Calculated properties

Task: estimate the r2SCAN result for Hf₂IrN₂ [#139].
Answer: formation energy -1.60 eV per atom

Q: What does r2SCAN+rVV10 give for Sc₂TeSe₂ [#70]?
A: The formation energy is -1.78 eV per atom.

Q: What does r2SCAN+U+rVV10 give for NiMoO4 [P2/c]?
A: The formation energy is -1.68 eV per atom.
Experiment gives NiMoO4 (C2/m) a formation enthalpy of -1.816 eV/atom (298 K).

Q: What does HSE06 give for Mg₃SiO₄F₂ [#2]?
A: The formation energy is -3.09 eV per atom.

Q: What does r2SCAN give for thortveitite-type Ca₂As₂O₇?
A: The formation energy is -2.27 eV per atom.

Q: What does r2SCAN+rVV10 give for LaTmP2S2 [Pnma]?
A: The formation energy is -1.86 eV per atom.

Task: estimate the r2SCAN+rVV10 result for Cu₂MgGeSe₄ [#82].
Answer: formation energy -0.56 eV per atom

Task: estimate the r2SCAN result for HfGeTe [#129].
Answer: formation energy -0.73 eV per atom

Task: estimate the HSE06 result for ZnB2O4 [R-3].
Answer: formation energy -2.19 eV per atom

Task: estimate the r2SCAN+rVV10 result for ThBi2 [Pnma].
Answer: formation energy -0.68 eV per atom

Q: What does r2SCAN give for SmBN₂ [#167]?
A: The formation energy is -1.59 eV per atom.

Q: What does r2SCAN0 give for Al₂Si₂O₇ [#14]?
A: The formation energy is -3.18 eV per atom.
Experiment gives Al2Si2O7 (metakaolinite) a formation enthalpy of -792.7 kcal/mol, or -3.125 eV/atom (298 K).

Q: What does B3LYP give for BeCd7Si8As12P4 [P1]?
A: The formation energy is -0.21 eV per atom.

Task: estimate the r2SCAN result for PaCo4In [F-43m].
Answer: formation energy -0.08 eV per atom

Task: estimate the r2SCAN+rVV10 result for Ra2CdO3 [Pnma].
Answer: formation energy -2.21 eV per atom

Task: estimate the r2SCAN result for BaPt₈HgSi₈ [#1].
Answer: formation energy -0.73 eV per atom

Task: estimate the r2SCAN+rVV10 result for Ba₃Ge₄ [#115].
Answer: formation energy -0.63 eV per atom

Task: estimate the r2SCAN+rVV10 result for MgZn₃Se₄ [#215].
Answer: formation energy -0.97 eV per atom

Q: What does r2SCAN give for Zr3Ru12AlC4 [Cmmm]?
A: The formation energy is -0.30 eV per atom.

Q: What does HSE06 give for orthorhombic LaGaO₃?
A: The formation energy is -2.80 eV per atom.

Q: What does r2SCAN+rVV10 give for BeSi3B21As3 [Cm]?
A: The formation energy is -0.11 eV per atom.

Q: What does r2SCAN+rVV10 give for Ba₃Ir₄B₄ [#139]?
A: The formation energy is -0.52 eV per atom.

Q: What does r2SCAN give for Mg₂HgF₆ [#136]?
A: The formation energy is -3.05 eV per atom.

Task: estimate the r2SCAN result for cubic PbTiO₃.
Answer: formation energy -2.51 eV per atom
In experiments on PbTiO3 (P4mm), the formation enthalpy is -1195 kJ/mol (298 K).